crystal & system & functional & remark & result \\
\hline
splitting of adsorbed SiN into nitrogen and silicon adatoms on the CoSi(100) face with a mixed cobalt and silicon termination & - & harmonic transition-state theory on rev-vdW-DF2 & this method missed its lab check on barriers; the saddle has no imaginary mode on a rigid slab & log10 of the forward rate constant in s⁻¹ (200 °C) 2.6; log10 of the forward rate constant in s⁻¹ (300 °C) 4.4; log10 of the forward rate constant in s⁻¹ (400 °C) 5.7; log10 of the backward rate constant in s⁻¹ (300 °C, per site at unit coverages) 9.1 \\
reaction Ti(CH3CH(CH2)CH3)Br3* + H* → TiBr3* + CH3CH(CH3)CH3* on Al-terminated γ-TiAl(110) & - & harmonic transition-state theory on RPBE//rev-vdW-DF2 & a much lower path may exist & log10 of the forward rate constant in s⁻¹ (200 °C, per site at unit coverages) 2.3; log10 of the forward rate constant in s⁻¹ (300 °C, per site at unit coverages) 4.3; log10 of the forward rate constant in s⁻¹ (400 °C, per site at unit coverages) 5.7 \\
AlH(CH$_3$)$_2$Cl(ads) → Al(CH$_3$)$_2$Cl(ads) + H(ads) on NiAl(110) with mixed Al/Ni termination & - & harmonic transition-state theory on optB88-vdW//rev-vdW-DF2 & the same calculation in rev-vdW-DF2 missed its lab check on barriers; the saddle is mainly another motion than the bond's breaking & log10 of the forward rate constant in s⁻¹ (200 °C) 11.7; log10 of the forward rate constant in s⁻¹ (300 °C) 11.9; log10 of the forward rate constant in s⁻¹ (400 °C) 12.0; log10 of the backward rate constant in s⁻¹ (300 °C, per site at unit coverages) 7.4 \\
loss of one H atom from adsorbed NH$_2$ to the surface, forming NH* and H*, on Si-terminated CoSi$_2$(111) & - & harmonic transition-state theory on RPBE//rev-vdW-DF2 & - & log10 of the forward rate constant in s⁻¹ (200 °C) -1.1; log10 of the forward rate constant in s⁻¹ (300 °C) 1.4; log10 of the forward rate constant in s⁻¹ (400 °C) 3.2; log10 of the backward rate constant in s⁻¹ (300 °C, per site at unit coverages) 7.3 \\
decomposition of surface-bound CH$_3$C(O)O to surface-bound CH$_2$C(O)O and hydrogen adatom on Rh(211) & - & harmonic transition-state theory on optB88-vdW//rev-vdW-DF2 & the same calculation in rev-vdW-DF2 missed its lab check on barriers & log10 of the forward rate constant in s⁻¹ (200 °C) 1.0; log10 of the forward rate constant in s⁻¹ (300 °C) 2.9; log10 of the forward rate constant in s⁻¹ (400 °C) 4.2; log10 of the backward rate constant in s⁻¹ (300 °C, per site at unit coverages) 6.1 \\
loss of one F atom from adsorbed SiH$_2$F$_2$ to the surface, forming SiH$_2$F* and F*, on Si-terminated TaSi$_2$(10$\bar{1}$2) & - & harmonic transition-state theory on r²SCAN+rVV10//rev-vdW-DF2 & the same calculation in rev-vdW-DF2 missed its lab check on barriers & log10 of the forward rate constant in s⁻¹ (200 °C) 6.3; log10 of the forward rate constant in s⁻¹ (300 °C) 7.4; log10 of the forward rate constant in s⁻¹ (400 °C) 8.2; log10 of the backward rate constant in s⁻¹ (300 °C, per site at unit coverages) 8.5; log10 of the reaction probability per collision from the gas (300 °C) -1.5 \\
the reaction SiBr3* → SiBr2* + Br* on Si-terminated hexagonal MoSi2(10-11) & - & harmonic transition-state theory on rev-vdW-DF2 & this method missed its lab check on barriers; the surface itself rearranges & log10 of the forward rate constant in s⁻¹ (200 °C) 11.6; log10 of the forward rate constant in s⁻¹ (300 °C) 11.8; log10 of the forward rate constant in s⁻¹ (400 °C) 12.0; log10 of the backward rate constant in s⁻¹ (300 °C, per site at unit coverages) 3.6 \\
CH$_3$CH$_2$CH$_2$CH$_2$* → CH$_3$CH$_2$CH$_2$CH* + H* on the Al-terminated θ-CuAl$_2$(001) surface & - & harmonic transition-state theory on rev-vdW-DF2 & this method missed its lab check on barriers & log10 of the forward rate constant in s⁻¹ (200 °C) -1.3; log10 of the forward rate constant in s⁻¹ (300 °C) 1.3; log10 of the forward rate constant in s⁻¹ (400 °C) 3.1; log10 of the backward rate constant in s⁻¹ (300 °C, per site at unit coverages) 0.7 \\
surface reaction CHCHCHCCCHO(ads) + O(ads) → CCHCHCCCHO(ads) + OH(ads) on Ir(211) & - & harmonic transition-state theory on RPBE//rev-vdW-DF2 & - & log10 of the forward rate constant in s⁻¹ (200 °C, per site at unit coverages) -10.5; log10 of the forward rate constant in s⁻¹ (300 °C, per site at unit coverages) -6.4; log10 of the forward rate constant in s⁻¹ (400 °C, per site at unit coverages) -3.5; log10 of the backward rate constant in s⁻¹ (300 °C, per site at unit coverages) -3.6 \\
the reaction HF* → F* + H* on Si-terminated C49-TiSi2(021) (axes a < c < b) & - & harmonic transition-state theory on r²SCAN+rVV10//rev-vdW-DF2 & the same calculation in rev-vdW-DF2 missed its lab check on barriers & log10 of the forward rate constant in s⁻¹ (200 °C) 12.5; log10 of the forward rate constant in s⁻¹ (300 °C) 12.3; log10 of the forward rate constant in s⁻¹ (400 °C) 12.2; log10 of the backward rate constant in s⁻¹ (300 °C, per site at unit coverages) -1.7; log10 of the reaction probability per collision from the gas (300 °C) -0.1 \\
Mo(CO)4(a) → Mo(CO)3(a) + CO(a) on the molybdenum (110) surface & - & harmonic transition-state theory on r²SCAN+rVV10//rev-vdW-DF2 & the same calculation in rev-vdW-DF2 missed its lab check on barriers & log10 of the forward rate constant in s⁻¹ (200 °C) 10.7; log10 of the forward rate constant in s⁻¹ (300 °C) 11.1; log10 of the forward rate constant in s⁻¹ (400 °C) 11.4; log10 of the backward rate constant in s⁻¹ (300 °C, per site at unit coverages) 7.5 \\
reaction Ru(CH2CHCHCH2)(PhEt)* → Ru(PhEt)* + CH2CHCHCH2* on Ru(0001) precovered with 0.6 PhEt per nm² & 1.59 nm² cell, PhEt: ethylbenzene & harmonic transition-state theory on RPBE//rev-vdW-DF2 & DFT didn't follow the whole path; may be too fast, as any rise to the separated fragments isn't counted; the reactant is unbound in this method, so this means little & log10 of the forward rate constant in s⁻¹ (200 °C) 11.5; log10 of the forward rate constant in s⁻¹ (300 °C) 11.9; log10 of the forward rate constant in s⁻¹ (400 °C) 12.2 \\
c-[C(CHCH$_2$)CHCHCHCH]* + O* → c-[C(CHCH)CHCHCHCH]* + OH* on Ni(111) & - & harmonic transition-state theory on RPBE//rev-vdW-DF2 & - & log10 of the forward rate constant in s⁻¹ (200 °C, per site at unit coverages) 0.8; log10 of the forward rate constant in s⁻¹ (300 °C, per site at unit coverages) 3.0; log10 of the forward rate constant in s⁻¹ (400 °C, per site at unit coverages) 4.5; log10 of the backward rate constant in s⁻¹ (300 °C, per site at unit coverages) 5.1 \\
loss of a C atom from CH$_3$C* to the Al-terminated RuAl(100) surface, leaving CH$_3$* + C* & - & harmonic transition-state theory on RPBE//rev-vdW-DF2 & - & log10 of the forward rate constant in s⁻¹ (200 °C) 1.5; log10 of the forward rate constant in s⁻¹ (300 °C) 3.6; log10 of the forward rate constant in s⁻¹ (400 °C) 5.2; log10 of the backward rate constant in s⁻¹ (300 °C, per site at unit coverages) -0.3 \\
reaction RhCp(CO)2* → RhCp(CO)* + CO* on Al/Rh-terminated RhAl(110) & - & harmonic transition-state theory on r²SCAN+rVV10//rev-vdW-DF2 & the same calculation in rev-vdW-DF2 missed its lab check on barriers & log10 of the forward rate constant in s⁻¹ (200 °C) 10.5; log10 of the forward rate constant in s⁻¹ (300 °C) 10.9; log10 of the forward rate constant in s⁻¹ (400 °C) 11.2; log10 of the backward rate constant in s⁻¹ (300 °C, per site at unit coverages) 3.6; log10 of the reaction probability per collision from the gas (300 °C) 0.0 \\
loss of one Br atom from adsorbed NbBr$_5$ to the surface, forming NbBr$_4$* and Br*, on Si-terminated NbSi$_2$(10$\bar{1}$2) & - & harmonic transition-state theory on rev-vdW-DF2 & this method missed its lab check on barriers; it probably has a faster way to split & log10 of the forward rate constant in s⁻¹ (200 °C) 11.3; log10 of the forward rate constant in s⁻¹ (300 °C) 11.5; log10 of the forward rate constant in s⁻¹ (400 °C) 11.7; log10 of the backward rate constant in s⁻¹ (300 °C, per site at unit coverages) 2.5; log10 of the reaction probability per collision from the gas (300 °C) 0.0 \\
Ti(NH)F$_4$(ads) → Ti(NH)F$_3$(ads) + F(ads) on TiN(100) with mixed N/Ti termination & - & harmonic transition-state theory on optB88-vdW//rev-vdW-DF2 & the same calculation in rev-vdW-DF2 missed its lab check on barriers & log10 of the forward rate constant in s⁻¹ (200 °C) 0.1; log10 of the forward rate constant in s⁻¹ (300 °C) 2.4; log10 of the forward rate constant in s⁻¹ (400 °C) 3.9; log10 of the backward rate constant in s⁻¹ (300 °C, per site at unit coverages) 2.4 \\
reaction Mo(N(CH3)2)(NH2)* → Mo(HN(CH3)2)(NH)* on Mo/N-terminated β-Mo2N(001) & - & harmonic transition-state theory on optB88-vdW//rev-vdW-DF2 & the same calculation in rev-vdW-DF2 missed its lab check on barriers & log10 of the forward rate constant in s⁻¹ (200 °C) -7.2; log10 of the forward rate constant in s⁻¹ (300 °C) -3.5; log10 of the forward rate constant in s⁻¹ (400 °C) -0.8; log10 of the backward rate constant in s⁻¹ (300 °C) 3.9 \\
elementary step CHCHCHCHC* → CHCHCHC* + CH* on the Ru/Si-terminated (110) surface of RuSi in the CsCl structure type & - & harmonic transition-state theory on RPBE//rev-vdW-DF2 & the surface itself rearranges & log10 of the forward rate constant in s⁻¹ (200 °C) -1.2; log10 of the forward rate constant in s⁻¹ (300 °C) 1.2; log10 of the forward rate constant in s⁻¹ (400 °C) 2.9 \\
Langmuir–Hinshelwood step Ti(CH$_3$CH(CH$_2$)CH$_3$)Br$_3$(ad) + H(ad) → TiBr$_3$(ad) + CH$_3$CH(CH$_3$)CH$_3$(ad) on Al$_3$Ti(110) with Al termination & - & harmonic transition-state theory on RPBE//rev-vdW-DF2 & - & log10 of the forward rate constant in s⁻¹ (200 °C, per site at unit coverages) 8.6; log10 of the forward rate constant in s⁻¹ (300 °C, per site at unit coverages) 9.5; log10 of the forward rate constant in s⁻¹ (400 °C, per site at unit coverages) 10.1 \\
elementary step *Al(acac)I → *AlI + *acac over Al/Sc-terminated Al$_3$Sc(111) & acac: acetylacetonate & harmonic transition-state theory on optB88-vdW//rev-vdW-DF2 & the same calculation in rev-vdW-DF2 missed its lab check on barriers; DFT didn't follow the whole path & log10 of the forward rate constant in s⁻¹ (200 °C) 4.2; log10 of the forward rate constant in s⁻¹ (300 °C) 6.0; log10 of the forward rate constant in s⁻¹ (400 °C) 7.2; log10 of the backward rate constant in s⁻¹ (300 °C, per site at unit coverages) 8.1 \\
loss of one H atom from adsorbed CHNH to the surface, forming CNH* and H*, on Si-terminated Mo$_3$Si(110) & - & harmonic transition-state theory on optB88-vdW//rev-vdW-DF2 & the same calculation in rev-vdW-DF2 missed its lab check on barriers & log10 of the forward rate constant in s⁻¹ (200 °C) 3.0; log10 of the forward rate constant in s⁻¹ (300 °C) 4.9; log10 of the forward rate constant in s⁻¹ (400 °C) 6.2; log10 of the backward rate constant in s⁻¹ (300 °C, per site at unit coverages) 8.0 \\
elementary step SiBr$_3$Cl* + * → SiBr$_3$* + Cl* on tetragonal WSi$_2$(112) with Si termination & - & harmonic transition-state theory on r²SCAN+rVV10//rev-vdW-DF2 & the same calculation in rev-vdW-DF2 missed its lab check on barriers & log10 of the forward rate constant in s⁻¹ (200 °C) 4.8; log10 of the forward rate constant in s⁻¹ (300 °C) 6.3; log10 of the forward rate constant in s⁻¹ (400 °C) 7.4; log10 of the backward rate constant in s⁻¹ (300 °C, per site at unit coverages) -9.2; log10 of the reaction probability per collision from the gas (300 °C) -6.4 \\
surface reaction CH$_2$OH(a) → CH$_2$(a) + OH(a) on (Sc,Si)-terminated ScSi(010) in the c < a < b axis convention & - & harmonic transition-state theory on optB88-vdW//rev-vdW-DF2 & the same calculation in rev-vdW-DF2 missed its lab check on barriers & log10 of the forward rate constant in s⁻¹ (200 °C) 8.0; log10 of the forward rate constant in s⁻¹ (300 °C) 9.0; log10 of the forward rate constant in s⁻¹ (400 °C) 9.7 \\